DFT results

At the GGA-PBEsol level, copper replacing manganese in rubidium tetrafluoromanganate(II) in Fmmm (1 in every 4 substituted) shows a total spin moment m$_s$ of the cell of 4.002 μB and a maximum local spin moment of 4.479 μB. According to GGA-PBE, indium replacing germanium (site 2 of 2) in Ge1 Si2 in P3m1 (1 in every 8 substituted) (remark: doubtful) has a total spin moment m$_s$ of the cell of 0.209 μB and a maximum local spin moment of 0.016 μB. At the GGA-PBE level, antimony replacing cadmium in defect chalcopyrite cadmium thiogallate in I-4 (1 in every 5 substituted) shows a total spin moment m$_s$ of the cell of 1 μB and a maximum local spin moment of 0.510 μB. At the HSE level, carbon replacing nitrogen in In2 N1 P1 in P3m1 (1 in every 9 substituted) (remark: doubtful) shows a total spin moment m$_s$ of the cell of 1 μB. According to optB88-vdW, carbon replacing nitrogen (site 4 of 4) in GaAl$_5$N$_6$ (gallium aluminum nitride) in R3 (with 4.17% carbon) has a total spin moment m$_s$ of the cell of 1 μB and a maximum local spin moment of 0.443 μB. At the GGA-PBEsol level, the neutral nitrogen vacancy (site 3 of 4) in ordered In$_{0.75}$Al$_{0.25}$N in P3m1 (cell size N$_{atoms}$ = 32) (remark: doubtful) shows a total spin moment m$_s$ of the cell of 0.499 μB and a maximum local spin moment of 0.020 μB. At the PBE+D3(BJ) level, bismuth replacing tin in Ge2 O6 Sn1 in C2/c (1 in every 4 substituted) shows a total spin moment m$_s$ of the cell of 0.993 μB and a maximum local spin moment of 0.171 μB. At the DFT-LDA level, a neutral Ba vacancy in Ruddlesden-Popper Ba2ZrO4 in I4/mmm (35-atom cell) shows a total spin moment m$_s$ of the cell of 2 μB and a maximum local spin moment of 0.199 μB. At the GGA-PBEsol level, a neutral Ge vacancy (site 7 of 8) in Ge2Si in P3m1 (36-atom cell) (remark: doubtful) shows a total spin moment m$_s$ of the cell of 0.303 μB and a maximum local spin moment of 0.044 μB. According to r²SCAN, Sb substituting for Pt in K2PtCl4 in P4/mmm (25% Sb) (remark: doubtful) has a total spin moment m$_s$ of the cell of 1 μB and a maximum local spin moment of 0.673 μB. At the r2SCAN+rVV10 level, a neutral interstitial fluorine atom in Pt1 S1 Se1 in P3m1 (cell size N$_{atoms}$ = 24) (remark: doubtful) shows a total spin moment m$_s$ of the cell of 0.001 μB and a maximum local spin moment of 0.000 μB. At the optB88-vdW level, sulfur replacing nitrogen in disilicon dinitride oxide in Cmc2$_1$ (1 in every 12 substituted) shows a total spin moment m$_s$ of the cell of 1 μB and a maximum local spin moment of 0.467 μB.